DFT results

When an O atom (bonded to 1 In, 1 Ga and 2 Zn; 3.62 Å from the defect) at interstitial H (charge +1; as a hydroxyl; nearest metals Zn at 2.4 Å, Zn at 2.5 Å, Ga at 2.6 Å, In at 2.8 Å and Zn at 2.8 Å) in amorphous InGaZnO4 (cooled at 270 K/ps) is calculated with r2SCAN meta-GGA (remark: such values missed their lab check; a learned potential made the glass; includes a lasting rearrangement of the glass), the ¹⁷O quadrupole coupling C_Q (eQV_zz/h) is -1.46 MHz and the quadrupole asymmetry parameter η is 0.48.